solid Sr(C9H10BN6)2 (C9H10BN6 has SMILES c1cnn([BH-](n2cccn2)n2cccn2)c1), P21/c phase, molecular solid, 4 formula units in each primitive cell | r2SCAN+rVV10//rev-vdW-DF2 (remark: the same calculation in rev-vdW-DF2 missed its lab check on differences between like compounds; melting and decomposition are ignored) | vapour pressure at 25 °C expressed as log₁₀(p/Pa): -9.9 | vapour pressure at 150 °C expressed as log₁₀(p/Pa): -1.3 | vapour pressure at 200 °C expressed as log₁₀(p/Pa): 0.8 | vapour pressure at 250 °C expressed as log₁₀(p/Pa): 2.5 | subl. temp. (VP = 1 mmHg): 510 K
monoclinic ZrO2 in P21/c, F on O's site next to F on O's site, charge +1, spin 1/2, on the O site with 3 Zr at a mean 2.09 Å and the O site with 3 Zr at a mean 2.09 Å, about C1 symmetry, nucleus: Zr with 7 O at 2.07 to 2.30 Å, 3.33 Å from the atom with the most spin | hybrid DFT (HSE06) (remark: hardly checked against measurements for such a metal; much of the isotropic part may be the PAW potential's error; the isotropic part is numerically unsure by about 3 MHz; the orbital term is left out, and may be large; the isotropic part lacks core polarization) | ⁹¹Zr hyperfine interaction tensor eigenvalue closest to zero: 6.85 MHz | intermediate-magnitude principal value of the ⁹¹Zr hyperfine tensor: 9.43 MHz | ⁹¹Zr principal hyperfine coupling constant of largest magnitude: 11.6 MHz